Compound & Space group & System & Method & Remark & Electron affinity (EA) [eV] \\
\hline
(100) Cd₂Zn₃S₄Se surface & I4̄m2, no. 119 & 3.9-Å-thick slab & HSE & - & 3.15 \\
In2Ga4Te5Se & Cm & sheet, 1 layer & DFT-LDA & doubtful & 3.68 \\
(100) Zn₂VO₄ surface & C2/m, no. 12 & 15.2-Å-thick slab & HSE & doubtful & 3.92 \\
(110) Sr₄CaO₅ surface & I4/m, no. 87 & 11.3-Å-thick slab & vdW-DF & - & 0.40 \\
(001) Y₂Te₃ surface & Fddd, no. 70 & 12.9-Å-thick slab & r²SCAN & - & 3.80 \\
(101) EuZnSbF surface & P4/nmm, no. 129 & 7.7-Å-thick slab & GGA-PBEsol & - & 3.39 \\
InGa₅TeSe₅ & Cm, no. 8 & atomically thin sheet, 2 ML & r²SCAN+rVV10 & doubtful & 3.84 \\
(110) SnGeO₄ surface & I4₁md, no. 109 & 9.2-Å-thick slab & HSE & - & 5.69 \\
(100) CdZn₂O₃ surface & I4̄m2, no. 119 & 8.3-Å-thick slab & GGA-PBEsol & - & 5.05 \\
InAlTe3 & Cc & (010) surface, 19.3 Å film & r²SCAN & - & 4.17 \\
(100) Pb₂HgS₃ surface & C2/m, no. 12 & 12.0-Å-thick slab & DFT-LDA & - & 3.81 \\
(010) Ga₂Al₃P₄As surface & Imm2, no. 44 & 3.9-Å-thick slab & HSE & - & 3.45 \\